Simulation summary

When intermetallic V₃Pd₂ (I4/mmm) is calculated with GGA-PBEsol, the ρ_0λ within the basal plane is 7.684 10⁻¹⁶ Ω m², the bulk resistivity × MFP, c direction is 17.93 10⁻¹⁶ Ω m², the Poisson's ratio ν_H in the Hill approximation is 0.359, the speed of sound (longitudinal, polycrystalline) is 5.629 km s⁻¹, the transverse elastic wave velocity in the polycrystal is 2.637 km s⁻¹ and the elastic Debye temperature θ_D is 370.2 K.
When intermetallic LaAu₂Zn₃ (P6/mmm) is calculated with GGA-PBEsol, the ρ_0λ within the basal plane is 12.96 10⁻¹⁶ Ω m², the bulk resistivity × MFP, c direction is 10.77 10⁻¹⁶ Ω m², the Poisson's ratio ν_H in the Hill approximation is 0.326, the speed of sound (longitudinal, polycrystalline) is 3.833 km s⁻¹, the transverse elastic wave velocity in the polycrystal is 1.946 km s⁻¹ and the elastic Debye temperature θ_D is 244.8 K.
We ran r²SCAN on intermetallic Rh₃Pt (I4/mmm) and found that its ρ_0λ within the basal plane is 3.518 10⁻¹⁶ Ω m² and its bulk resistivity × MFP, c direction is 3.973 10⁻¹⁶ Ω m².
We ran r²SCAN on intermetallic BaMgCu (P6̄m2) and found that its ρ_0λ within the basal plane is 16.76 10⁻¹⁶ Ω m² and its bulk resistivity × MFP, c direction is 21.52 10⁻¹⁶ Ω m².
We ran r²SCAN on the rhodium nickel silicide RhNiSi₂ (P4mm) and found that its ρ_0λ within the basal plane is 14.19 10⁻¹⁶ Ω m² and its bulk resistivity × MFP, c direction is 12.41 10⁻¹⁶ Ω m².
We ran GGA-PBEsol on W2Si (P-3m1) (on the lattice of W2Al) and found that its ρ_0λ within the basal plane is 7.151 10⁻¹⁶ Ω m² and its bulk resistivity × MFP, c direction is 5.401 10⁻¹⁶ Ω m².
We ran GGA-PBEsol on the lanthanum gold zinc germanide LaAuZn₂Ge (I4mm) and found that its ρ_0λ within the basal plane is 14.65 10⁻¹⁶ Ω m², its bulk resistivity × MFP, c direction is 17.09 10⁻¹⁶ Ω m², its Poisson's ratio ν_H in the Hill approximation is 0.320, its speed of sound (longitudinal, polycrystalline) is 3.964 km s⁻¹, its transverse elastic wave velocity in the polycrystal is 2.038 km s⁻¹ and its elastic Debye temperature θ_D is 251.9 K.
When the lanthanum copper nickel antimonide La₂CuNiSb₂ (P6̄m2) is calculated with GGA-PBEsol, the ρ_0λ within the basal plane is 15.72 10⁻¹⁶ Ω m², the bulk resistivity × MFP, c direction is 37.64 10⁻¹⁶ Ω m², the Poisson's ratio ν_H in the Hill approximation is 0.306, the speed of sound (longitudinal, polycrystalline) is 4.236 km s⁻¹, the transverse elastic wave velocity in the polycrystal is 2.239 km s⁻¹ and the elastic Debye temperature θ_D is 260.3 K.
When VPd (P4/mmm) is calculated with WC, the ρ_0λ within the basal plane is 7.000 10⁻¹⁶ Ω m² and the bulk resistivity × MFP, c direction is 7.716 10⁻¹⁶ Ω m².
We ran DFT-LDA on intermetallic NbRhCo₂ (P4/mmm) and found that its ρ_0λ within the basal plane is 9.010 10⁻¹⁶ Ω m² and its bulk resistivity × MFP, c direction is 8.386 10⁻¹⁶ Ω m².
We ran r²SCAN on intermetallic Ti₂ZnSn (I4/mmm) and found that its ρ_0λ within the basal plane is 10.85 10⁻¹⁶ Ω m² and its bulk resistivity × MFP, c direction is 13.72 10⁻¹⁶ Ω m².
When white tin (tin) is calculated with GGA-PBEsol, the ρ_0λ within the basal plane is 7.943 10⁻¹⁶ Ω m² and the bulk resistivity × MFP, c direction is 9.402 10⁻¹⁶ Ω m².
We ran GGA-PBEsol on LaCo₂GeSi (I4mm) and found that its ρ_0λ within the basal plane is 18.57 10⁻¹⁶ Ω m², its bulk resistivity × MFP, c direction is 8.984 10⁻¹⁶ Ω m², its Poisson's ratio ν_H in the Hill approximation is 0.258, its speed of sound (longitudinal, polycrystalline) is 5.532 km s⁻¹, its transverse elastic wave velocity in the polycrystal is 3.161 km s⁻¹ and its elastic Debye temperature θ_D is 414.6 K.
We ran DFT-LDA on intermetallic Ti₂Pt (I4/mmm) and found that its ρ_0λ within the basal plane is 9.307 10⁻¹⁶ Ω m² and its bulk resistivity × MFP, c direction is 13.90 10⁻¹⁶ Ω m².
We ran GGA-PBEsol on LaRu (P63/mmc) and found that its ρ_0λ within the basal plane is 27.63 10⁻¹⁶ Ω m², its bulk resistivity × MFP, c direction is 7.313 10⁻¹⁶ Ω m², its Poisson's ratio ν_H in the Hill approximation is 0.380, its speed of sound (longitudinal, polycrystalline) is 3.959 km s⁻¹, its transverse elastic wave velocity in the polycrystal is 1.740 km s⁻¹ and its elastic Debye temperature θ_D is 201.2 K.
When W2IrCo (P4/mmm) is calculated with BEEF-vdW, the ρ_0λ within the basal plane is 7.547 10⁻¹⁶ Ω m² and the bulk resistivity × MFP, c direction is 11.81 10⁻¹⁶ Ω m².
When LaPt4Ag (P-6m2) is calculated with GGA-PBEsol, the ρ_0λ within the basal plane is 19.14 10⁻¹⁶ Ω m², the bulk resistivity × MFP, c direction is 13.50 10⁻¹⁶ Ω m², the Poisson's ratio ν_H in the Hill approximation is 0.329, the speed of sound (longitudinal, polycrystalline) is 4.224 km s⁻¹, the transverse elastic wave velocity in the polycrystal is 2.133 km s⁻¹ and the elastic Debye temperature θ_D is 268.8 K.
When YZrAs (P4/nmm) is calculated with GGA-PBEsol, the ρ_0λ within the basal plane is 10.32 10⁻¹⁶ Ω m², the bulk resistivity × MFP, c direction is 32.08 10⁻¹⁶ Ω m², the Poisson's ratio ν_H in the Hill approximation is 0.282, the speed of sound (longitudinal, polycrystalline) is 5.086 km s⁻¹, the transverse elastic wave velocity in the polycrystal is 2.801 km s⁻¹ and the elastic Debye temperature θ_D is 333.6 K.
We ran r²SCAN on the calcium indium germanide CaInGe (P3m1) and found that its ρ_0λ within the basal plane is 25.03 10⁻¹⁶ Ω m² and its bulk resistivity × MFP, c direction is 16.37 10⁻¹⁶ Ω m².
We ran GGA-PBEsol on intermetallic Hf₂TaCu (P4/mmm) and found that its ρ_0λ within the basal plane is 8.335 10⁻¹⁶ Ω m² and its bulk resistivity × MFP, c direction is 17.69 10⁻¹⁶ Ω m².
We ran r²SCAN on AuMgCu2 (P4/mmm) (on the lattice of AuAgCu2) and found that its ρ_0λ within the basal plane is 7.959 10⁻¹⁶ Ω m² and its bulk resistivity × MFP, c direction is 8.011 10⁻¹⁶ Ω m².
We ran GGA-PBEsol on the barium silver zinc arsenide BaAgZnAs₂ (I4̄m2) and found that its ρ_0λ within the basal plane is 26.48 10⁻¹⁶ Ω m², its bulk resistivity × MFP, c direction is 15.74 10⁻¹⁶ Ω m², its Poisson's ratio ν_H in the Hill approximation is 0.343, its speed of sound (longitudinal, polycrystalline) is 3.589 km s⁻¹, its transverse elastic wave velocity in the polycrystal is 1.755 km s⁻¹ and its elastic Debye temperature θ_D is 208.6 K.
We ran GGA-PBEsol on sodium (Na) (Im3̄m) (-2.25% biaxial strain in the (111) plane, other dimensions held) and found that its ρ_0λ within the basal plane is 13.53 10⁻¹⁶ Ω m², its bulk resistivity × MFP, c direction is 13.54 10⁻¹⁶ Ω m², its E_strained − E_unstrained is 2.075 meV atom⁻¹ and its average in-plane stress (tensile positive) is -0.453 GPa.
We ran r²SCAN on intermetallic PtLi₂In (P4/mmm) and found that its ρ_0λ within the basal plane is 9.627 10⁻¹⁶ Ω m² and its bulk resistivity × MFP, c direction is 11.81 10⁻¹⁶ Ω m².